At the r2SCAN level, the (0001) V₂LaCs₃O₈ surface (P3̄m1) shows a γ_surf of 0.28 J/m2.
According to band alignment in G0W0 (on r2SCAN's bands), the (0001) surface of Mg3Nb6O11 (P-3m1) has an IP (G0W0) of 4.06 eV and a one-shot GW electron affinity at the most stable facet of 2.86 eV.
At the r2SCAN+rVV10 level, SnZn₅La₂ (Amm2) shows a bulk modulus of 70 GPa.
According to r2SCAN, the (1 1 2) CuAl2-type Mn₂B surface has a γ_surf of 2.48 J/m2.